{"compound": "Pr3CuSi2", "space_group": "Pnma", "system": "compare: elements", "method": "DFT-LDA", "remark": "4f moments left out", "LDA max. site moment [μ_B]": 0.00}
{"compound": "zinc blende CdSe", "space_group": "No. 216", "system": "interstitial Cu", "method": "the study of a defect (r2SCAN, against HSE06's band edges)", "energy of formation of the defect with the Fermi energy at the gap centre, in the growth limit that favours it [eV]": 0.57, "interstitial formation energy at mid-gap (elemental reference) [eV]": 0.57}
{"compound": "chalcopyrite CuAlSe2", "space_group": "No. 122", "method": "r2SCAN+rVV10", "γ_(001) for the most stable termination [J/m^2]": 0.71, "Φ_(001) (most stable termination) [eV]": 5.26}
{"compound": "cesium manganese fluoride (Cs2MnF8)", "space_group": "No. 62", "method": "r2SCAN+rVV10", "compression modulus [GPa]": 23}
{"compound": "CePt4B", "space_group": "P6/mmm", "method": "r²SCAN", "formation energy per atom [eV atom⁻¹]": -0.85}
{"compound": "tantalum niobium oxide (TaNbO4)", "space_group": "No. 80", "method": "HSE", "Heyd–Scuseria–Ernzerhof (HSE06) bulk modulus B [GPa]": 247, "HSE06 shear modulus G [GPa]": 99, "Young's modulus E from the HSE06 hybrid functional [GPa]": 262}
{"compound": "Cu2HgGeTeS3", "space_group": "Cm", "method": "r2SCAN+rVV10", "crystallographic density D_x [g/cm³]": 6.00, "energy relative to competing phases [meV atom⁻¹]": 69, "E_coh [eV atom⁻¹]": 3.39}
{"compound": "Li2SiO3 (100)", "space_group": "No. 36", "method": "G₀W₀@r2SCAN, with the vacuum from r2SCAN", "EA (G0W0) [eV]": -0.63, "G₀W₀ ionization energy (IE) of the lowest-energy facet [eV]": 8.35}
{"compound": "erbium cobalt aluminum germanide (Er2CoAl4Ge2)", "space_group": "No. 139", "method": "r²SCAN", "volume per atom [Å^3/atom]": 17.9}
{"compound": "hafnium niobium carbide (HfNb3C4)", "space_group": "No. 65", "method": "r²SCAN", "formation energy per atom [eV atom⁻¹]": -0.76}
{"compound": "3C-SiC", "space_group": "F-43m", "system": "B on C's site", "method": "the study of a defect (r2SCAN, along one configuration coordinate)", "defect Huang-Rhys factor S": 3.6, "acceptor emission bandwidth at RT [eV]": 0.41}
{"compound": "intermetallic Y3PdSn3", "space_group": "No. 12", "method": "r²SCAN", "formation energy per atom [eV atom⁻¹]": -0.90}